First-principles data

MACE-MPA-0 (machine-learned potential) gives W$_{2}$AgCuAl$_{8}$ in P312 a lowest optical phonon at the zone centre (negative if imaginary) of 80.92 cm⁻¹.
r²SCAN gives NbMoSe2Te2 in P3m1 a net magnetic moment of 0.0 μB/atom.